First-principles data

## Ba2GeSe2Te2 (P2_1/m), (010) facet
r²SCAN+rVV10 results
E_surf: 0.34 J/m2

## AsSe2 (P2_1), (10-1) facet
r²SCAN+rVV10 results
E_surf: 0.22 J/m2

## N4Sr3U (Fmm2), (001) facet
r²SCAN results
E_surf: 1.11 J/m2

## W7Zr (P4/mmm), (100) facet
r²SCAN+rVV10 results
E_surf: 3.48 J/m2

## Zr2Si (I4/mcm), (110) surface
r²SCAN+rVV10 results
E_surf: 2.54 J/m2

## As2IrSr (Cmcm), (131) facet
r²SCAN results
E_surf: 0.76 J/m2

## trigonal Ge2Sr, (11-22) facet
r²SCAN results
E_surf: 0.62 J/m2

## BaCdAsF (P4/nmm), (103) surface
r²SCAN+rVV10 results
E_surf: 0.77 J/m2

## Ca3N3V (Cmcm), (001) facet
r²SCAN results
E_surf: 0.95 J/m2

## IrNiP (Pnma), (201) facet, spin polarisation off
r²SCAN results
E_surf: 1.42 J/m2

## Zr2N (P42/mnm), (110) surface
r²SCAN results
E_surf: 2.17 J/m2

## BiSbTe3 (R3m), (01-18) facet
r²SCAN+rVV10 results
E_surf: 0.35 J/m2

## GdLa2O3 (P-3m1), (10-11) facet
r²SCAN results
E_surf: 1.02 J/m2

## Ca2HfO4 (C2/m), (31-2) facet
r²SCAN results
E_surf: 0.80 J/m2

## Cd2Ta2O7 (Fd-3m), (110) surface
r²SCAN results
E_surf: 1.56 J/m2

## Ti3NbC4 (Pm-3m), (100) surface
r²SCAN results
E_surf: 1.69 J/m2